CoSiV₂ (Ama2); DFT-r2SCAN; magnetization M: 0.23 Bohr magnetons per atom
Hf₂NiPt₉ (P4/mmm); DFT-r2SCAN; magnetization M: 0.00 Bohr magnetons per atom
C14 Co₃Mo₂Si; DFT-r2SCAN; magnetization M: 0.11 Bohr magnetons per atom
MoMn4Ir (F-43m); DFT-r2SCAN; magnetization M: 0.00 Bohr magnetons per atom
YCu3Pt4O12 (Im-3); r2SCAN+U; magnetization M: 0.11 Bohr magnetons per atom
GaNi₁₄W (P4/mmm); DFT-r2SCAN; magnetization M: 0.38 Bohr magnetons per atom
Ir₃Mg₂Sn (R-3m); DFT-r2SCAN; magnetization M: 0.13 Bohr magnetons per atom
Bi₂CsEu₂Rb (P4mm); r2SCAN+rVV10; magnetization M: 2.33 Bohr magnetons per atom
Be₂CePt₃ (P6/mmm); DFT-r2SCAN; magnetization M: 0.00 Bohr magnetons per atom
Sc₅Zr₃ (Pmm2); DFT-r2SCAN; magnetization M: 0.00 Bohr magnetons per atom
Ag₂FeO₄Sc (P-3m1); r2SCAN+U; magnetization M: 0.00 Bohr magnetons per atom
CoGdO₆Sr₃ (R-3c); r2SCAN+U; magnetization M: 0.64 Bohr magnetons per atom